Simulation summary

Crystal  Case  Theory  Ga-P distance (bond to the leaving group) [Å]  Magnitude of the imaginary frequency [cm-1]
first transition state in the aqueous cleavage of the Ga-P bond of Ga(OH)2(H2O)-PH2 (a cluster model of GaP) by acid hydrolysis with H3O⁺  3 further explicit waters, etchant at 1 mol/L, hydrolysis; at this point: H transfer  B3LYP-D4/C-PCM  2.351  1094